[PET-MAD-S 1.6 (machine-learned potential)] Cs2SCl4IBr in #107: isotropic shear modulus μ (Hill approximation) = 6.46 GPa, Young's modulus (Voigt–Reuss–Hill average) = 16.19 GPa, Poisson's ratio ν_H in the Hill approximation = 0.254, polycrystalline P-wave velocity = 2.325 km s⁻¹, speed of sound (shear waves, polycrystal) = 1.336 km s⁻¹, Debye characteristic temperature from elastic data = 137.8 K